Computed values

thermal ALD of Ru on Ru(0001) from Ru(MeCp)2, then O2, doses: 10 Pa for 2 s then 100 Pa for 10 s, with 5 s purges; a mean-field microkinetic model on optB88-vdW//rev-vdW-DF2 (worse than guessing on published processes) (remark: this model missed its lab check; the model has no sink for the precursor's carbon, so any that stays limits growth); lowest temperature of the ALD window (scanned from 50 to 400 °C): 325 °C
thermal ALD of Ir on Ir(111) from Ir(MeCp)(chd), then NH3, then H2, doses: 10 Pa for 2 s then 100 Pa for 10 s then 100 Pa for 10 s, with 5 s purges, chd: 1,3-cyclohexadiene; a mean-field microkinetic model on rev-vdW-DF2 (worse than guessing on published processes) (remark: this model missed its lab check; the model has no sink for the precursor's carbon, so any that stays limits growth; rests on which adsorbates are assumed to crowd each other; the precursor may go on decomposing, so the real window may end far lower; the film may be impure); lowest temperature of the ALD window (scanned from 50 to 400 °C): 375 °C
thermal ALD of Mo on Mo(110) using MoOF$_{4}$ and Si$_{2}$H$_{6}$, doses: 10 Pa for 2 s then 100 Pa for 10 s, with 5 s purges; a mean-field microkinetic model on RPBE//rev-vdW-DF2 (worse than guessing on published processes) (remark: this model missed its lab check; some by-products' volatility is assumed); lowest temperature of the ALD window (scanned from 50 to 400 °C): 100 °C; highest temperature of the ALD window (scanned from 50 to 400 °C): 400 °C
thermal ALD of CoSi on Co/Si-terminated CoSi(100) from CoCp(CO)2, then Si2Cl6, then H2, doses: 10 Pa for 2 s then 100 Pa for 10 s then 100 Pa for 10 s, with 5 s purges; a mean-field microkinetic model on RPBE//rev-vdW-DF2 (worse than guessing on published processes) (remark: this model missed its lab check; growth from the precursor alone may be false; the model has no sink for the precursor's carbon, so any that stays limits growth; some by-products' volatility is assumed); lowest temperature of the ALD window (scanned from 50 to 400 °C): 225 °C
thermal ALD of Rh on Rh(111) from Rh(MeCp)(chd), then N2H4, doses: 10 Pa for 2 s then 100 Pa for 10 s, with 5 s purges, chd: 1,3-cyclohexadiene; a mean-field microkinetic model on r²SCAN+rVV10//rev-vdW-DF2 (worse than guessing on published processes) (remark: this model missed its lab check; the model has no sink for the precursor's carbon, so any that stays limits growth; the slab's lower magnetic state isn't used); lowest temperature of the ALD window (scanned from 50 to 400 °C): 350 °C